## Ru3Rh (P-6m2)
r2SCAN results
density of states within about 0.2 eV of the Fermi level: 0.816 states/eV per atom
mean Fermi velocity: 5.557 10⁵ m/s

## K3Li3PAs (R3m), -0.8% equibiaxial strain in (0001)
HSE06@PBE results
theoretical smallest direct gap: 1.956 eV

## lanthanum hexaboride (LaB6) (Pm-3m), at a pressure of 4 GPa
PBEsol results
density of states within about 0.2 eV of the Fermi level: 0.124 states/eV per atom

## Ge4SSe2Te (Pm), +2% equibiaxial strain in (001)
r2SCAN results
hole mass (harmonic mean over directions): 0.743 m_e